1. Zn₂SSe [P-4m2]: DFT (PBE) hole mass (harmonic mean over directions) 0.296 m_e
2. AlGaP2 [P-4m2], 3 + 3 superlattice: GLLB-SC hole mass (harmonic mean over directions) 0.325 m_e
3. ZnGeAsP [P-4], 2 + 2 superlattice: r2SCAN meta-GGA hole mass (harmonic mean over directions) 0.163 m_e
4. zinc oxide: PBEsol+D3(BJ) hole mass (harmonic mean over directions) 0.374 m_e; vs expt.: hole mass = 0.59 m_e (wurtzite)
5. In₂AlGaP₂As₂ [Pm], 3 + 3 superlattice: MS2 hole mass (harmonic mean over directions) 0.154 m_e
6. ScGaO₃ [P6₃/mmc]: r2SCAN meta-GGA hole mass (harmonic mean over directions) 1.074 m_e
7. Li₂Zn₃Te₄ [P-43m]: DFT (PBE) hole mass (harmonic mean over directions) 0.236 m_e
8. CsRbCu₂S₄ [Amm2], 3 + 3 superlattice: DFT (PBEsol) hole mass (harmonic mean over directions) 2.236 m_e
9. HfZrSn₂O₈ [P2₁], 2 + 2 superlattice: DFT (PBEsol) hole mass (harmonic mean over directions) 1.812 m_e
10. WMoS₂Te₂ [P3m1]: DFT-LDA hole mass (harmonic mean over directions) 0.888 m_e
11. Mg₃Zn₃S₂Se₄ [Pmn2₁], 2 + 2 superlattice: r2SCAN meta-GGA (remark: doubtful) hole mass (harmonic mean over directions) 0.463 m_e
12. CaMgCd₂Cl₈ [P2/m], 1 + 1 superlattice: PBE+D3(BJ) (remark: doubtful) hole mass (harmonic mean over directions) 1.576 m_e
13. gadolinium scandate [P3m1], 1 + 1 superlattice: DFT (PBEsol) (remark: doubtful) hole mass (harmonic mean over directions) 0.940 m_e
14. zinc-blende AlP [F-43m]: DFT (PBEsol) hole mass (harmonic mean over directions) 0.346 m_e
15. YGaSc₄N₆ [P2/m], 1 + 1 superlattice: DFT (PBE) hole mass (harmonic mean over directions) 0.358 m_e
16. BST50 [P4/mmm], 1 + 1 superlattice: DFT (PBEsol) (remark: doubtful) hole mass (harmonic mean over directions) 1.125 m_e
17. zirconium tetrachloride [P2/c]: vdW-DF-cx (remark: doubtful) hole mass (harmonic mean over directions) 1.764 m_e
18. In₃GaTeSeS₂ [P3m1], 2 + 2 superlattice: r2SCAN+D3(BJ) hole mass (harmonic mean over directions) 0.334 m_e
19. CsSnIBr₂ [P4/mmm]: r2SCAN meta-GGA hole mass (harmonic mean over directions) 0.056 m_e
20. thorium nitride bromide [P4/nmm]: r2SCAN+SOC (remark: doubtful) hole mass (harmonic mean over directions) 1.034 m_e
21. HCdOCl [P6₃mc]: DFT (PBE) (remark: doubtful) hole mass (harmonic mean over directions) 1.652 m_e
22. SbAsSSeI₂ [P2₁], 2 + 2 superlattice: optB88-vdW (remark: doubtful) hole mass (harmonic mean over directions) 0.521 m_e
23. Al3AsSb2 [P3m1]: PBE+D3 hole mass (harmonic mean over directions) 0.183 m_e
24. Ca₂TeSe [P4/nmm], 4 + 4 superlattice: DFT (PBE) hole mass (harmonic mean over directions) 0.367 m_e
25. Na₂Sb₂S₃Te [Cm]: DFT (PBE) (remark: doubtful) hole mass (harmonic mean over directions) 0.667 m_e
26. cubic barium zirconate: DFT (PBE) (remark: doubtful) hole mass (harmonic mean over directions) 0.982 m_e
27. SiGeC₆ [P-4m2], 1 + 1 superlattice: r2SCAN meta-GGA hole mass (harmonic mean over directions) 0.409 m_e
28. Al₂PBr [Pmn2₁]: revTPSS hole mass (harmonic mean over directions) 1.522 m_e
29. Sn₂Ge₂SSeTe₂ [Pm], 4 + 4 superlattice: rev-vdW-DF2 (remark: doubtful: the gap is so narrow that the bands may be inverted) hole mass (harmonic mean over directions) 0.229 m_e
30. Na₂Bi₂S₃Se [Imm2]: DFT (PBE) hole mass (harmonic mean over directions) 0.160 m_e
31. KLiTaNbO₆ [R3], 2 + 2 superlattice: DFT (PBEsol) (remark: doubtful) hole mass (harmonic mean over directions) 1.873 m_e
32. Sb₂STeI₂ [Pmn2₁]: PBE+D3(BJ) hole mass (harmonic mean over directions) 0.733 m_e